r²SCAN predicts that FeO$_2$Br [C2/m, No. 12] has a ⟨d⟩ from the Br site to its 2 NNs of 2.061 Å.
rev-vdW-DF2 gives Se$_2$Br [C2/m, No. 12] a ⟨d⟩ from the Br site to its 2 NNs of 2.756 Å.
HSE06+D3 predicts that Be$_2$Br$_3$I [Cm, No. 8] has a ⟨d⟩ from the Br site to its 2 NNs of 2.183 Å.
r²SCAN predicts that AgGa$_2$S$_3$Br [Cm, No. 8] has a ⟨d⟩ from the Br site to its 2 NNs of 2.560 Å.
r²SCAN predicts that MgSbTe$_2$Br [C2/m, No. 12] has a ⟨d⟩ from the Br site to its 2 NNs of 2.725 Å.